According to WC, the (110) surface plane of ordered Sr0.5Ca1.5Ge in #26 (8.5 Å film) has an ionization potential (IP) of 1.55 eV.
At the HSE06@PBE level, a thin film exposing the (001) face of KHgSe (about 7 Å thick (on the ordered crystal's own axes), with Cs for the outermost K) shows an ionization potential (IP) of 2.74 eV.
According to PBEsol, a 2D sheet of InSbSSe2 (remark: doubtful) has an ionization potential (IP) of 5.32 eV.
At the PBEsol level, the (11-20) surface plane of InSbSnS in #160 (7.1 Å film) shows an ionization potential (IP) of 4.61 eV.
According to r2SCAN, the (001) surface plane of Ba2PbF6 in #71 (19.2 Å film) has an ionization potential (IP) of 5.37 eV.
According to HSEsol, the (010) surface plane of CdGe2O5 in #2 (9.9 Å film) has an ionization potential (IP) of 7.88 eV.
According to LAK, a 2D sheet of PbO (lead(II) oxide) in #62 (2 layers) has an ionization potential (IP) of 4.70 eV.
At the LDA level, the (100) surface plane of In2Ga2S5Se in #5 (18.6 Å film) (remark: doubtful: the cells may differ in a second way, such as a distortion that only some of them made, so their differences needn't come from the stated change) shows an ionization potential (IP) of 6.13 eV.
According to HISS, the (100) surface of alpha-V2O5 in Pmmn (7.1 Å film) has an ionization potential (IP) of 9.51 eV.
According to HSE12s, the (10-11) surface plane of lonsdaleite silicon (13.2 Å film, hydrogen-capped) has an ionization potential (IP) of 4.93 eV.
At the TASK level, a 2D sheet of ZrSnSe4 in #11 (1 layer) shows an ionization potential (IP) of 6.29 eV.
According to rVV10, a sheet of GdSI in Pmmn (2 layers) has an ionization potential (IP) of 6.51 eV.
According to rev-vdW-DF2, the (110) surface plane of ordered In0.5Al0.5Bi in #122 (7.0 Å film) has an ionization potential (IP) of 4.54 eV.
At the HSE06 level, the (11-20) surface of MgCd3SeTe3 in P3m1 (6.8 Å film) shows an ionization potential (IP) of 6.10 eV.
At the HSE06 level, the (001) surface plane of La3PAs2 in #71 (12.9 Å film) (remark: doubtful: this k-mesh is coarse for a metal) shows an ionization potential (IP) of 3.62 eV.
At the HISS+SOC level, the (110) surface of YSO in Cmce (5.1 Å film) shows an ionization potential (IP) of 5.78 eV.
At the LDA level, the (11-20) surface plane of YAlCO in #186 (8.6 Å film) shows an ionization potential (IP) of 3.71 eV.
According to WC, the (10-10) surface plane of SrSn2Se3 in #164 (11.1 Å film) has an ionization potential (IP) of 4.82 eV.
At the r2SCAN level, the (100) surface of CsRbBi2S4 in C2 (7.8 Å film) shows an ionization potential (IP) of 4.37 eV.
At the HLE17 level, the (010) surface plane of GaAlBAs3 in #8 (5.6 Å film) shows an ionization potential (IP) of 6.37 eV.
At the PBEsol level, the (010) surface plane of Cs2Se (cesium selenide) in #43 (19.2 Å film) shows an ionization potential (IP) of 2.63 eV.
According to HSE06, the (010) surface plane of PbSnS2 in #12 (6.2 Å film) has an ionization potential (IP) of 4.30 eV.
At the HSE06 level, a sheet of Sc2S2BrI (remark: doubtful) shows an ionization potential (IP) of 6.88 eV.
According to HSE06, the (001) surface plane of RhSbS in #198 (9.0 Å film) has an ionization potential (IP) of 5.19 eV.